We ran DFT-r2SCAN on tetragonal Pr2MoO6 [I4_1/acd] and found that its hole effective mass in the ab plane is 1.7 m_0.
When Co25Al4 [I-43m] is calculated with DFT-r2SCAN, the density of states at the Fermi level is 0.94 per eV per atom.
When BiAlSCl4 [I-4] is calculated with r²SCAN+rVV10, the n(Bi 6s) per atom summed over filled states is 1.9, the barycentre of the filled part of the Bi 6s band referenced to the valence band edge Ev is -9.15 eV, the n(Bi 6p) per atom summed over filled states is 2.0, the n(Al 3p) per atom summed over filled states is 1.5, the n(S 3p) per atom summed over filled states is 4.5 and the barycentre of the filled part of the S 3p band referenced to the valence band edge Ev is -1.32 eV.
When ScSiSe3 [R-3] is calculated with r²SCAN+rVV10, the effective mass of electrons is 0.99 m_0.
We ran DFT-r2SCAN on Y2PdGe [Amm2] and found that its shear modulus is 39.6 GPa, its modulus of elasticity in tension is 103 GPa, its Poisson ratio (ν) is 0.30, its mass density is 6.48 g/cm3, its modulus of hydrostatic compression is 86.3 GPa and its universal anisotropy index (5G_V/GR + KV/KR − 6) is 0.71.
We ran DFT-r2SCAN on Be3(PO4)2·2H2O [C2/c] and found that its first-neighbor distance r(H–O) is 0.97 Å, its first-neighbor distance r(P–O) is 1.52 Å and its first-neighbor distance r(Be–O) is 1.58 Å.
We ran r²SCAN+rVV10 on K2Ge3Br8 [C2/m] and found that its first-neighbor distance r(Ge–Br) is 2.69 Å and its first-neighbor distance r(K–Br) is 3.22 Å.
When ScP [P63/mmc] is calculated with DFT-r2SCAN, the unscreened Drude plasma energy is 2.24 eV, the lowest principal unscreened plasma frequency is 1.99 eV, the energy of the lowest plasmon mode is 17.51 eV, the absorptance averaged over the solar spectrum in the opaque limit is 59 %, the luminous transmittance of a 10 nm thick film is 32 % and the spectral width of the hyperbolic regime is 0.00 eV.